DFT results

SCAN run on ordered Si0.5Ge0.5 [Pmma] finished: wavenumber of the lowest-lying optical phonon at the Brillouin zone centre (negative if imaginary) = 116.1 cm-1